Calculated properties

r2SCAN gives Ga3Al3N4As2 [P3m1, no. 156] an average DOS within approximately ±0.4 eV of the Fermi level of 0.109 states/eV per atom.

PBEsol predicts that Co3NiIn12 [Amm2, no. 38] has an average DOS within approximately ±0.4 eV of the Fermi level of 0.454 states/eV per atom.

LDA predicts that Fe2Pt3Pd7 [C2/m, no. 12] has an average DOS within approximately ±0.4 eV of the Fermi level of 1.130 states/eV per atom, a spin polarisation of the electronic states near the Fermi level of -23.48 % and a max. atomic spin moment ms of 3.135 μB.

HISS gives CuCo2Al3 [I4/mmm] (+4.5% shear strain between [100] and [001]) an average DOS within approximately ±0.4 eV of the Fermi level of 0.267 states/eV per atom, an E_strained − E_unstrained of 10.51 meV per atom and a shearing stress of 6.514 GPa.